Simulation summary

rev-vdW-DF2 predicts that Ti3Nb3GeSi2 in #189 has a DOS within ~0.2 eV of E_F of 0.834 states/eV per atom. SOGGA predicts that a (110)-oriented surface of Fe4Pt3Ni in #123 (7.5 Å film) has a DOS within ~0.2 eV of E_F of 1.093 states/eV per atom, a spin polarization around the Fermi energy of -52.86 % and a maximum local spin moment of 3.091 μ_B. r2SCAN+SOC predicts that a (11-20)-oriented surface of YCuSi in #187 (8.1 Å film) has a DOS within ~0.2 eV of E_F of 0.515 states/eV per atom. hybrid DFT (HSE06) gives a (110)-oriented surface of TiRuRhZn in #99 (8.6 Å film) a DOS within ~0.2 eV of E_F of 0.430 states/eV per atom. DFT (r2SCAN) gives a (100)-oriented surface of Rh2Pt in #62 (5.4 Å film) a DOS within ~0.2 eV of E_F of 2.146 states/eV per atom. DFT (LDA) gives a (010)-oriented surface of HfZr3NbN5 in #44 (4.5 Å film) a DOS within ~0.2 eV of E_F of 0.503 states/eV per atom. hybrid DFT (HSE06) predicts that a (001)-oriented surface of Fe2P in #62 (12.9 Å film) has a DOS within ~0.2 eV of E_F of 0.209 states/eV per atom, a spin polarization around the Fermi energy of 22.77 % and a maximum local spin moment of 2.962 μ_B. EV93 predicts that a (100)-oriented surface of W2CoPt in #139 (3.8 Å film) has a DOS within ~0.2 eV of E_F of 1.043 states/eV per atom. DFT (r2SCAN) predicts that the (0001) surface of IrCu2 in P-3m1 (12.6 Å film) has a DOS within ~0.2 eV of E_F of 0.685 states/eV per atom. DFT-PBEsol predicts that a (110)-oriented surface of RhPdZnGa in #99 (8.6 Å film) has a DOS within ~0.2 eV of E_F of 0.356 states/eV per atom. DFT (r2SCAN) predicts that Ti3ZnAl in #63 has a DOS within ~0.2 eV of E_F of 0.930 states/eV per atom. DFT-PBEsol gives a (10-10)-oriented surface of Sc4Ni2ZnGa in #166 (6.6 Å film) a DOS within ~0.2 eV of E_F of 0.805 states/eV per atom. DFT-PBEsol gives MnPdS2 in #166 a DOS within ~0.2 eV of E_F of 0.569 states/eV per atom, an average Fermi velocity of 3.051 10⁵ m/s, a spin polarization around the Fermi energy of 35.97 % and a maximum local spin moment of 1.940 μ_B. SG4 predicts that a (100)-oriented surface of PdAu2Al6 in #71 (4.2 Å film) has a DOS within ~0.2 eV of E_F of 0.573 states/eV per atom. hybrid DFT (HSE06) predicts that a thin (001)-oriented layer of NbIr (about 10 Å thick, with V for the outermost Nb) has a DOS within ~0.2 eV of E_F of 0.514 states/eV per atom. optB88-vdW predicts that a (001)-oriented surface of Zr3Au2Zn4 in #12 (14.0 Å film) has a DOS within ~0.2 eV of E_F of 0.713 states/eV per atom.